{"formula": "Sn8AuSb", "sg": "C222", "xc": "PET-OMAD-S (machine-learned potential)", "remark": "without LO-TO splitting", "top zone-centre optical mode [cm⁻¹]": 135}
{"formula": "Mo3S4Se2", "case": "2D form", "xc": "SevenNet-0 (machine-learned potential)", "remark": "without LO-TO splitting", "top zone-centre optical mode [cm⁻¹]": 422}